First-principles data

[PBEsol on HSE06 geometries] α-Al₂O₃ (No. 167), substitutional Y impurity at the Al site neighboring a substitutional La impurity at the Al site (YAl–LaAl), charge +1, spin 1/2, about C1 symmetry, nucleus: Al with 6 O at 1.84 to 1.97 Å, 1.87 Å from the atom with the most spin (remark: the isotropic part lacks core polarization): ²⁷Al isotropic hyperfine coupling constant = -8.13 MHz, axial part b of the aluminum-27 hyperfine interaction (A∥ = A_iso + 2b) = 0.57 MHz
[HSE] wurtzite AlN (No. 186), substitutional Ti impurity at the Al site neighboring a substitutional Li impurity at the Al site (TiAl–LiAl), charge -2, spin 1/2, about Cs symmetry, nucleus: Al with 4 N at 1.83 to 1.90 Å, 2.95 Å from the atom with the most spin, mean of 2 alike (remark: the isotropic part lacks core polarization): ²⁷Al isotropic hyperfine coupling constant = 12.8 MHz, axial part b of the aluminum-27 hyperfine interaction (A∥ = A_iso + 2b) = 0.58 MHz